Simulation summary

r2SCAN meta-GGA gives a Ga atom (bonded to 4 O; 3.68 Å from the defect) at interstitial H (charge -1; as H on metal; nearest metals Ga at 1.6 Å, Zn at 1.7 Å, In at 2.9 Å, Zn at 3.0 Å and Zn at 3.5 Å) in amorphous InGaZnO4 (remark: not checked against measurements; a learned potential made the glass; usually not the lowest form at this charge; includes a lasting rearrangement of the glass; without the cell's charged background, about 0.2 eV higher per unit of positive charge; with the core hole its sign may differ) an initial-state Ga 1s binding-energy shift (relative to its element's mean in the defect-free film) of 0.20 eV and an initial-state Ga 1s binding-energy shift (relative to the same atom without the defect) of 0.26 eV.